Computed values

1. MnBeTe2 (Cm): SCAN+rVV10 (remark: not the ground state) largest local magnetic moment (spin contribution) 4.442 μ_B